First-principles data

Zr atom at the Σ3 twist boundary on the (110) plane of bcc Mo, most stable site, one solute atom per 0.84 nm²
functional: r²SCAN
distance between the zirconium solute and its closest molybdenum neighbor: 2.79 Å
Bader charge of the Zr solute: 1.21 e
Voronoi polyhedral volume of the Zr solute atom: 17.0 Å^3